| compound | space group | theory | remark | transverse speed of sound in a polycrystal [km/s] | elastic Debye temperature [K] |
|---|---|---|---|---|---|
| ordered Cs0.5Rb0.5AuO | Immm | MACE-MPA-0 (machine-learned potential) | - | 1.224 | 136.1 |
| ordered SrZnIn0.5Ga2.5 | C2 | PET-OMat-S (machine-learned potential) | - | 1.921 | 226.4 |
| CsRbH2Br3Cl | C2 | PET-OMat-S (machine-learned potential) | - | 1.211 | 124.4 |
| Cr2Ir3Rh9Pd2 | Fmm2 | PET-OMat-S (machine-learned potential) | - | 3.173 | 435.9 |
| Sr4Ag2Cu2BiAs3 | Imm2 | PET-OMat-S (machine-learned potential) | - | 2.101 | 235.5 |
| Pd5PtGe3 | Amm2 | PET-OMat-S (machine-learned potential) | - | 1.801 | 242.8 |
| Ge2TiSiO8 | Pmmm | rigid-ion Morse (force field) | - | 5.356 | 841.4 |
| Fe5Al2 | R-3m | GGA-PBEsol | - | 3.475 | 511.1 |
| Mn2Co | I41/amd | GGA-PBEsol | not the ground state; doubtful | 4.019 | 605.4 |
| Cu3Ga8Ge4 | C2 | PET-OMat-S (machine-learned potential) | - | 1.736 | 223.1 |
| Pd8Ag5Au | C2/m | PET-OMAD-S (machine-learned potential) | - | 1.974 | 265.9 |
| ordered Sc2Te0.5Se0.5 | Cmcm | PET-OMat-S (machine-learned potential) | - | 2.783 | 332.4 |
| ordered Mn2CoSi0.75Ge0.25 | P-43m | PET-OMat-S (machine-learned potential) | - | 3.763 | 555.2 |
| ordered YTa0.5Nb0.5Se4 | C2 | MACE-MPA-0 (machine-learned potential) | - | 1.317 | 151.3 |
| ordered Hf0.75Ti0.25ZrO | P3m1 | GGA-PBEsol | - | 3.234 | 434.5 |
| YLuNi2In4 | Amm2 | r²SCAN | - | 2.320 | 282.6 |
| Zr4Co3RuSi4 | P-1 | SevenNet-l3i5 (machine-learned potential) | - | 3.147 | 423.4 |
| Al3AsSb2 | I-4m2 | GGA-PBEsol | - | 2.775 | 306.7 |
| NbFe4Pt5 | P4/mmm | GGA-PBEsol | - | 2.655 | 367.0 |
| Fe2Ir3 | R-3m | GGA-PBEsol | - | 3.196 | 448.3 |
| ordered HfSi0.25Ge0.75 | Pm-3m | r²SCAN | - | 2.311 | 285.5 |
| ordered In0.5Al0.5P0.25Sb0.5As0.25 | Cmm2 | HSE06 | - | 2.632 | 287.7 |
| Cu2SiSe3 | Cmc21 | GGA-PBEsol | - | 2.400 | 293.6 |
| Ca4Mg2CoRh3 | C2 | MACE-MPA-0 (machine-learned potential) | - | 2.378 | 281.9 |